Computed values

PBEsol + Boltzmann transport predicts that a single H adatom per surface supercell on the Al-terminated (111) face of CsCl-structured NiAl (surface area per cell: 128 Å²) (remark: the same calculation in r2SCAN missed its lab check on pure metals) has a diffuseness 1 - p of electron scattering (share of drift momentum lost, 0 if specular) of 0.745, an added resistivity times thickness per surface of a thick film of 11.66 μΩ cm nm, a diffuse-scattering cross-section per defect of -2.5 Å² and a rise in resistivity times thickness over the clean surface's, scaled to one defect per nm² of -0.40 μΩ cm nm.

PBEsol + Boltzmann transport gives hcp Ru(10-10) dosed at random with Cl to 4.3 atoms/nm² and then annealed (mean of 2 samples, cut with its top layer 0.78 Å above the next, 92 Å² surface cell) (remark: the same calculation in r2SCAN missed its lab check) a diffuseness 1 - p of electron scattering (share of drift momentum lost, 0 if specular) of 0.709, an added resistivity times thickness per surface of a thick film (averaged over current directions) of 4.81 μΩ cm nm, an added resistivity times thickness per surface of a thick film (current along [1-210]) of 6.16 μΩ cm nm and an added resistivity times thickness per surface of a thick film (current along [0001]) of 3.46 μΩ cm nm.